Computed values

Calculations on PH3 on Si-H-terminated α-cristobalite SiO2(101) (4.9 Si-H per nm²) (molecular adsorption, coverage 0.61 nm⁻²) with r2SCAN+rVV10 (remark: not checked against measurements) yield an electronic adsorption energy ΔE_ads, exothermic negative of -0.18 eV.

With r²SCAN, we obtain for substitutional Os solute on the Pt site at a coherent (111) twin boundary in Pt (Fm-3m) (remark: this method missed its lab check; the reference site may not be converged) a Δγ per 1% of sites (dilute random solution estimate) of -1.4 mJ/m².

Calculations on interstitial H in the subsurface of Co/Si-terminated CoSi2(110) (least tightly bound of 8 adsorbed H per cell (9.9 per nm²), incorporated at its most favorable site 2.15 to 4.3 Å into the slab, with the others kept on the surface) with rev-vdW-DF2 yield a max. host atom displacement (combined effect of all H in the cell) of 0.19 Å and an energy cost of the host-lattice distortion caused by all H atoms in the cell together of 0.42 eV.

With HSE06, we obtain for Ga substituting for Si neighboring Ga substituting for Si in 4H-SiC (4H polytype, charge -1, spin 1/2, on the hexagonal site of Si and the hexagonal site of Si, about Cs symmetry, nucleus: Si with 4 C at 1.83 to 1.89 Å, 1.83 Å from the atom with the most spin) an integrated spin magnetization in the atom's Voronoi volume of 0.002 electrons, a s-orbital spin population in the atom's PAW sphere of -0.002 electrons, a p contribution to the site's PAW-sphere spin magnetisation of -0.006 electrons and an integrated d spin density inside the atomic PAW sphere of 0.007 electrons.

With HSE06, we obtain for the H interstitial neighboring Hf substituting for Al in alpha-Al2O3 (total magnetization (μB): 1 for q = -1, 0 for q = -2, metastable minimum for q = -1) (remark: such values missed their lab check) a lattice relaxation energy in charge state -1, starting from the relaxed structure of charge state -2 of 1.71 eV, a Huang–Rhys factor S for relaxation in charge state -1 from the geometry of charge state -2 of 48, an effective vibrational quantum ħΩ at charge -1 along the generalized coordinate Q between charge states -1 and -2 of 30 meV, a lattice relaxation energy in charge state -2, starting from the relaxed structure of charge state -1 of 1.86 eV, a Huang–Rhys factor S for relaxation in charge state -2 from the geometry of charge state -1 of 37 and an effective vibrational quantum ħΩ at charge -2 along the generalized coordinate Q between charge states -1 and -2 of 44 meV.

Calculations on interstitial B near the interface of HfO2/SiO2 on Si(001) (model 2) (0.0 Å into the amorphous SiO2 from interface 3, the second interface of SiO2 with HfO2, bonded to 2 O at charge +3, bonded to 2 Hf + 1 O at charge -1, Fermi level at the VBM of Si, against α-rhombohedral B) with r²SCAN (remark: one site in one model; not checked against measurements) yield a formation energy for a defect charge of 0 of 3.29 eV.

Calculations on an O atom (bonded to 3 In; to 2 In and 1 Zn without the defect; 3.57 Å from the defect) at an O vacancy holding one H (charge +1; as H on metal; the missing O was bonded to 3 In and 1 Zn; nearest metals In at 2.3 Å, In at 2.4 Å, In at 2.4 Å, Zn at 2.7 Å and In at 2.9 Å) in amorphous In-Zn-O with In:Zn = 2:1 with r²SCAN (remark: not checked against measurements; a learned potential made the glass; the structure isn't a minimum in HSE06; includes a lasting rearrangement of the glass; without the cell's charged background, about 0.2 eV higher per unit of positive charge; with the core hole its sign may differ) yield an O 1s binding energy shift in the initial-state approximation, relative to the O mean in the pristine film of -0.52 eV and an O 1s binding energy shift without final-state effects, relative to the same atom in the absence of the defect of -0.34 eV.

Calculations on planar-constrained hexagonal h-GaN with 12.5% of the cations replaced by Mg and 12.5% by Sn (relaxed lattice parameters and positions (zero stress), one Ga36Mg6Sn6N48 SQS, no configurational averaging) with r2SCAN+rVV10 (remark: not checked against measurements) yield a lattice constant a of 3.380 Å and a c lattice parameter of 4.669 Å.

With HSE06, we obtain for a Si dangling bond (backed by two O and one Si) with added Cl near the interface of SiO2 on Si(001) (model 2) (0.9 Å into the amorphous SiO2 from interface 1) (remark: one site in one model; the defect moves or rebonds away from this site; the site was built around H, so may be tight; a lower structure may be missing; not checked against measurements) a binding energy referenced to a single Cl atom in vacuum (p-type limit with EF at the Si VBM, positive for exothermic binding) of 2.53 eV, a binding energy relative to an isolated Cl atom with the Fermi level at Si midgap (positive = bound) of 3.10 eV and an energy required to remove Cl as a free atom with EF at the bottom of the Si conduction band of 3.66 eV.

Calculations on N substituting for O neighboring Ag substituting for Zn in wurtzite ZnO (P6_3mc) (charge -1, spin 1/2, about C3v symmetry, nucleus: N with 3 Zn at 1.92 Å and 1 Ag at 2.14 Å, part of the defect and with the most spin) with r2SCAN on HSE06 geometries yield a quadrupolar coupling constant CQ for nitrogen-14 of 4.06 MHz and an integrated spin magnetization in the atom's Voronoi volume of 0.536 electrons.

Calculations on the reaction O-H* + Zr(NMe2)4 → O-Zr(NMe2)3* + HNMe2 (first ligand exchange) on hydroxylated hexagonal La2O3(0001), with 10.0 OH per nm² (1.20 nm² cell) with rev-vdW-DF2//r2SCAN+rVV10 (remark: not checked against measurements; includes a rearrangement after desorption) yield an E_des (product) of -0.26 eV.

Calculations on antipolar Pbca-HfO2 with 12.5% of the host cations replaced by titanium (lattice-matched to the polar phase's (111) plane under +2% biaxial strain, own minimum-energy orientation, cation disorder from a single Hf28Ti4O64 SQS) with LDA (remark: not checked against measurements) yield a shortest lattice parameter of the pseudocubic cell of 4.959 Å, an intermediate pseudocubic lattice parameter of 5.007 Å and a longest pseudocubic lattice constant of 5.191 Å.

With optB88-vdW//rev-vdW-DF2, we obtain for the surface reaction SiH2I2* → SiHI2* + H* on the (100) face of δ-Ni2Si (lattice axes ordered b < a < c) with Ni termination and 22.9 preadsorbed Ni per nm² (supercell area of 1.05 nm²) (remark: not checked against measurements; it may split as it lands; an adsorbed state may be short-lived) a ΔEr (each adsorbed species calculated separately) of -1.63 eV.

Calculations on a 5-atom Ag cluster on W(110), with half a layer of O in threefold hollows (2×1) (lowest form found, unreacted with the surface) with PBEsol (remark: the same calculation in r2SCAN+rVV10 missed its lab check; a larger cell may hold a lower, longer shape) yield a cluster binding energy per atom vs. separated adatoms on the surface (positive = bound) of 0.01 eV, a ΔE for detaching one adatom to infinite separation on the surface of -0.05 eV, an excess energy per atom relative to the bulk metal of 0.62 eV, a binding energy per atom relative to free atoms (positive = bound) of 2.47 eV and a binding energy relative to separate adsorbed clusters of 3 and 2 atoms (positive if bound) of -0.67 eV.

With r²SCAN, we obtain for a Ga DB (N_3 back-bonds) with added F, Si3N4 on polar Al0.25Ga0.75N, near-interface (0.6 Å from interface 1 on the Al0.25Ga0.75N side, metal-face Al0.25Ga0.75N(0001) in contact with Si3N4) (remark: one site in one model; the site was built around H, so may be tight; a lower structure may be missing; the passivant also bonds to other atoms; not checked against measurements) an energy required to remove the F atom to a free neutral atom at fixed defect charge 0 of 6.35 eV and a F removal energy referenced to the free atom at EF = (Ec + Ev)/2 of Al0.25Ga0.75N (positive if bound) of 5.61 eV.

Calculations on a substitutional Nb impurity in diamond (C) (charge 0, spin 1/2, about D2d symmetry, nucleus: C with 4 C at 1.52 to 1.55 Å, 3.95 Å from the atom with the most spin, mean of 8 alike) with HSE06 yield a ¹³C hyperfine A-tensor eigenvalue closest to zero of 1.68 MHz, a principal ¹³C hyperfine coupling constant of intermediate magnitude of 1.74 MHz, a ¹³C hyperfine tensor eigenvalue with the largest absolute value of 3.28 MHz and a core-polarization correction to the ¹³C Fermi-contact hyperfine coupling of -0.26 MHz.

With r²SCAN, we obtain for interphase-boundary diffusion of S along coincidence-matched Cu(111)/N-terminated WC-prototype TaN(0001) (4:3 surface unit cells, twist angle 30°, in-plane strain in TaN of -0.6% and -0.6%) (remark: this method missed its lab check; an idealized interface) a sum of migration energy along [-101] and any defect formation energy of 0.92 eV, a sum of migration energy along [1-21] and any defect formation energy of 0.92 eV, an activation energy difference relative to bulk diffusion, along the easiest direction of -0.55 eV and a lowest grain-boundary diffusion activation energy relative to bulk, including the segregation energy of -0.60 eV.

With PBEsol on rescaled r2SCAN geometries, we obtain for a self-supporting film (orientation (001), thickness 1.14 nm) of TaP (I4_1md) (asymmetric slab of 8 atomic layers, ordered N adlayer (9 atoms/nm²) on the Ta-terminated top surface, 300 K, transport along the higher-conductivity in-plane <100> direction) (remark: not checked against measurements; for the clean film: functionals differ widely on its moments) a ballistic conductance normalized to the clean-film value in the same crystallographic direction of 0.601.

Calculations on interstitial hydrogen in amorphous SnO2 (Δμ = 0 relative to ½H2, EF = CBM, sample 1 with 156 atoms) with DD-PBE0 (remark: a learned potential made the glass; the activation energy is too high, to judge by measurements on In-Ga-Zn oxides) yield an E_f + Em (lowest formation energy, long-range migration barrier), q = +1 of -0.11 eV.

With HSE06 on r2SCAN geometries, we obtain for an O atom (bonded to 2 In and 1 Ga; 1.54 Å from the defect) at interstitial H (charge +1; as a hydroxyl; nearest metals In at 2.5 Å, In at 2.6 Å, In at 2.8 Å, Ga at 2.8 Å and In at 3.1 Å) in amorphous In-Ga-O with In:Ga = 2:1 (remark: such values missed their lab check; a learned potential made the glass; the sign means little, as η is near 1) a C_Q(¹⁷O) of -2.35 MHz.

With a mean-field microkinetic model on optB88-vdW//rev-vdW-DF2 (worse than guessing on published processes), we obtain for a thermal Ni(OCH(CH₃)CH₂N(CH₃)₂)2/SiH3Cl ALD process for NiSi on the mixed Ni/Si-terminated (010) face of NiSi, with lattice axes chosen so that b < a < c (doses: 10 Pa for 2 s then 100 Pa for 10 s, with 5 s purges, dmap: 1-dimethylamino-2-propoxide) (remark: this model missed its lab check; growth from the precursor alone may be false; the precursor already loosens a ligand as it lands; the model has no sink for the precursor's carbon, so any that stays limits growth; some by-products' volatility is assumed; saturation is unsure, as dense layers rebuild the surface; unlimited, CVD-like growth from an endless supply of gas, off the film's composition, with solid C favoured; the amount may depend on the film's assumed reach) a net growth per cycle of nickel at a deposition temperature of 200 °C of 37 atoms/nm², a net growth per cycle of silicon at a deposition temperature of 200 °C of 73 atoms/nm², a net growth per cycle of nickel at a deposition temperature of 300 °C of 60 atoms/nm² and a net growth per cycle of silicon at a deposition temperature of 300 °C of 120 atoms/nm².

With HSE06 on r2SCAN geometries, we obtain for an In atom (bonded to 5 O at 2.07 to 2.25 Å) in a-In–Ga–Zn–O with cation ratio In:Ga:Zn = 2:1:3 (quenched structure 5, no defects) (remark: such values missed their lab check, which had only other elements; a learned potential made the glass) a ¹¹⁵In quadrupolar coupling constant C_Q of 244 MHz.

With r2SCAN+rVV10//rev-vdW-DF2, we obtain for the surface step Ir(CH2CHCH2)(CO)3* + O* → Ir(CO)3* + CH2CH(CH2)O* on an Ir(111) slab carrying 7.4 preadsorbed O atoms per nm² (supercell area of 1.61 nm²) (remark: the same calculation in rev-vdW-DF2 missed its lab check on clean surfaces' barriers; a ligand is bound by another atom than usual; an adsorbed state may be short-lived; the barrier may be far too high, as the path may not begin at the reactant's lowest pose; a lower path, on which other bonds change too, may exist; the barrier may be too low, as DFT didn't follow the whole path; a lower path may have been missed) an activation energy Ea (reference: reactants adsorbed separately) of 2.98 eV.

Calculations on C diffusion along the Σ7 (321)[-111] symmetric tilt grain boundary in fcc Cu with RPBE (remark: the same calculation in r2SCAN missed its lab check) yield a relative stability of substitutional C (energy above the lowest-energy C state there) of 0.29 eV and an energy of interstitial C above the most favourable C configuration there of 0.00 eV.